DFT results

SnLi6Si2F18 in P3 by HSE → Li2SnF6–Li2SiF6 mixing energy (P321 endmembers as reference) 3.029 meV per atom